r2SCAN meta-GGA gives Be2PN3 (Cmc21) a vibrational free energy (50 K) of 122 meV/atom, a vibrational free energy (100 K) of 122 meV/atom, a vibrational free energy (200 K) of 120 meV/atom, a vibrational free energy (298 K) of 115 meV/atom, a vibrational free energy (600 K) of 76 meV/atom and a vibrational free energy (1000 K) of -24 meV/atom.
r2SCAN+rVV10 gives HgPb2O2Cl2 (C2/m) a vibrational free energy (50 K) of 31 meV/atom, a vibrational free energy (100 K) of 25 meV/atom, a vibrational free energy (200 K) of 0.0 meV/atom, a vibrational free energy (298 K) of -36 meV/atom, a vibrational free energy (600 K) of -187 meV/atom and a vibrational free energy (1000 K) of -445 meV/atom.
r2SCAN meta-GGA predicts that Ga2Cu3CaSb2O12 (Pn-3) has a vibrational free energy (50 K) of 68 meV/atom, a vibrational free energy (100 K) of 67 meV/atom, a vibrational free energy (200 K) of 59 meV/atom, a vibrational free energy (298 K) of 44 meV/atom, a vibrational free energy (600 K) of -38 meV/atom and a vibrational free energy (1000 K) of -202 meV/atom.
r2SCAN+rVV10 predicts that Fe2K3Se4 (Pnma) has a vibrational free energy (50 K) of 24 meV/atom, a vibrational free energy (100 K) of 19 meV/atom, a vibrational free energy (200 K) of -6 meV/atom, a vibrational free energy (298 K) of -41 meV/atom, a vibrational free energy (600 K) of -194 meV/atom and a vibrational free energy (1000 K) of -457 meV/atom.
r2SCAN+rVV10 gives Pt2Se3S (P-3m1) a vibrational free energy (50 K) of 34 meV/atom, a vibrational free energy (100 K) of 31 meV/atom, a vibrational free energy (200 K) of 13 meV/atom, a vibrational free energy (298 K) of -15 meV/atom, a vibrational free energy (600 K) of -142 meV/atom and a vibrational free energy (1000 K) of -371 meV/atom.
r2SCAN meta-GGA gives ScAu3O6 (P-1) a vibrational free energy (50 K) of 66 meV/atom, a vibrational free energy (100 K) of 64 meV/atom, a vibrational free energy (200 K) of 52 meV/atom, a vibrational free energy (298 K) of 34 meV/atom, a vibrational free energy (600 K) of -60 meV/atom and a vibrational free energy (1000 K) of -239 meV/atom.
r2SCAN meta-GGA predicts that K (Im-3m) has a vibrational free energy (50 K) of 5 meV/atom, a vibrational free energy (100 K) of -9 meV/atom, a vibrational free energy (200 K) of -55 meV/atom, a vibrational free energy (298 K) of -113 meV/atom, a vibrational free energy (600 K) of -337 meV/atom and a vibrational free energy (1000 K) of -694 meV/atom.
r2SCAN meta-GGA predicts that CaAl2As2O7 (R32) has a vibrational free energy (50 K) of 75 meV/atom, a vibrational free energy (100 K) of 74 meV/atom, a vibrational free energy (200 K) of 65 meV/atom, a vibrational free energy (298 K) of 49 meV/atom, a vibrational free energy (600 K) of -34 meV/atom and a vibrational free energy (1000 K) of -198 meV/atom.
r2SCAN+rVV10 gives Ga2TeS2 (I41md) a vibrational free energy (50 K) of 36 meV/atom, a vibrational free energy (100 K) of 32 meV/atom, a vibrational free energy (200 K) of 12 meV/atom, a vibrational free energy (298 K) of -17 meV/atom, a vibrational free energy (600 K) of -148 meV/atom and a vibrational free energy (1000 K) of -381 meV/atom.
r2SCAN meta-GGA gives ScAgF4 (P21/c) a vibrational free energy (50 K) of 43 meV/atom, a vibrational free energy (100 K) of 39 meV/atom, a vibrational free energy (200 K) of 20 meV/atom, a vibrational free energy (298 K) of -7 meV/atom, a vibrational free energy (600 K) of -132 meV/atom and a vibrational free energy (1000 K) of -355 meV/atom.
r2SCAN meta-GGA predicts that AgCu3O4 (P42/m) has a vibrational free energy (50 K) of 58 meV/atom, a vibrational free energy (100 K) of 55 meV/atom, a vibrational free energy (200 K) of 44 meV/atom, a vibrational free energy (298 K) of 24 meV/atom, a vibrational free energy (600 K) of -74 meV/atom and a vibrational free energy (1000 K) of -261 meV/atom.
r2SCAN meta-GGA predicts that LiCl·H2O (Cmcm) has a vibrational free energy (50 K) of 154 meV/atom, a vibrational free energy (100 K) of 152 meV/atom, a vibrational free energy (200 K) of 142 meV/atom, a vibrational free energy (298 K) of 126 meV/atom, a vibrational free energy (600 K) of 46 meV/atom and a vibrational free energy (1000 K) of -106 meV/atom.
r2SCAN meta-GGA predicts that HfLaSbO6 (P312) has a vibrational free energy (50 K) of 64 meV/atom, a vibrational free energy (100 K) of 62 meV/atom, a vibrational free energy (200 K) of 52 meV/atom, a vibrational free energy (298 K) of 34 meV/atom, a vibrational free energy (600 K) of -57 meV/atom and a vibrational free energy (1000 K) of -234 meV/atom.
r2SCAN meta-GGA gives BeCdSe2 (Pna21) a vibrational free energy (50 K) of 39 meV/atom, a vibrational free energy (100 K) of 35 meV/atom, a vibrational free energy (200 K) of 16 meV/atom, a vibrational free energy (298 K) of -13 meV/atom, a vibrational free energy (600 K) of -142 meV/atom and a vibrational free energy (1000 K) of -371 meV/atom.
r2SCAN meta-GGA gives Mg2MnCr3S8 (R-3m) a vibrational free energy (50 K) of 45 meV/atom, a vibrational free energy (100 K) of 43 meV/atom, a vibrational free energy (200 K) of 32 meV/atom, a vibrational free energy (298 K) of 10 meV/atom, a vibrational free energy (600 K) of -95 meV/atom and a vibrational free energy (1000 K) of -293 meV/atom.
r2SCAN meta-GGA predicts that Pd2TbGe2 (I4/mmm) has a vibrational free energy (50 K) of 24 meV/atom, a vibrational free energy (100 K) of 18 meV/atom, a vibrational free energy (200 K) of -6 meV/atom, a vibrational free energy (298 K) of -42 meV/atom, a vibrational free energy (600 K) of -195 meV/atom and a vibrational free energy (1000 K) of -458 meV/atom.
r2SCAN meta-GGA gives AgCuPS4 (I-4) a vibrational free energy (50 K) of 41 meV/atom, a vibrational free energy (100 K) of 37 meV/atom, a vibrational free energy (200 K) of 18 meV/atom, a vibrational free energy (298 K) of -10 meV/atom, a vibrational free energy (600 K) of -137 meV/atom and a vibrational free energy (1000 K) of -364 meV/atom.
r2SCAN meta-GGA predicts that Co20Al3B6 (Fm-3m) has a vibrational free energy (50 K) of 54 meV/atom, a vibrational free energy (100 K) of 52 meV/atom, a vibrational free energy (200 K) of 42 meV/atom, a vibrational free energy (298 K) of 24 meV/atom, a vibrational free energy (600 K) of -71 meV/atom and a vibrational free energy (1000 K) of -255 meV/atom.
r2SCAN+U gives WMgF6 (R-3) a vibrational free energy (50 K) of 52 meV/atom, a vibrational free energy (100 K) of 50 meV/atom, a vibrational free energy (200 K) of 37 meV/atom, a vibrational free energy (298 K) of 16 meV/atom, a vibrational free energy (600 K) of -89 meV/atom and a vibrational free energy (1000 K) of -284 meV/atom.
r2SCAN meta-GGA gives Ba7TiB6O18 (R-3) a vibrational free energy (50 K) of 82 meV/atom, a vibrational free energy (100 K) of 80 meV/atom, a vibrational free energy (200 K) of 68 meV/atom, a vibrational free energy (298 K) of 49 meV/atom, a vibrational free energy (600 K) of -42 meV/atom and a vibrational free energy (1000 K) of -215 meV/atom.
r2SCAN meta-GGA gives gamma-AlNaO2 a vibrational free energy (50 K) of 76 meV/atom, a vibrational free energy (100 K) of 74 meV/atom, a vibrational free energy (200 K) of 66 meV/atom, a vibrational free energy (298 K) of 51 meV/atom, a vibrational free energy (600 K) of -29 meV/atom and a vibrational free energy (1000 K) of -189 meV/atom.
r2SCAN+rVV10 predicts that Sr2GaSbSe5 (Cmc21) has a vibrational free energy (50 K) of 22 meV/atom, a vibrational free energy (100 K) of 16 meV/atom, a vibrational free energy (200 K) of -9 meV/atom, a vibrational free energy (298 K) of -46 meV/atom, a vibrational free energy (600 K) of -204 meV/atom and a vibrational free energy (1000 K) of -472 meV/atom.
r2SCAN+rVV10 predicts that HgTl4I6 (P4/mnc) has a vibrational free energy (50 K) of 6 meV/atom, a vibrational free energy (100 K) of -9 meV/atom, a vibrational free energy (200 K) of -56 meV/atom, a vibrational free energy (298 K) of -114 meV/atom, a vibrational free energy (600 K) of -339 meV/atom and a vibrational free energy (1000 K) of -697 meV/atom.
r2SCAN meta-GGA predicts that VMnAs (P4/nmm) has a vibrational free energy (50 K) of 36 meV/atom, a vibrational free energy (100 K) of 34 meV/atom, a vibrational free energy (200 K) of 18 meV/atom, a vibrational free energy (298 K) of -7 meV/atom, a vibrational free energy (600 K) of -128 meV/atom and a vibrational free energy (1000 K) of -347 meV/atom.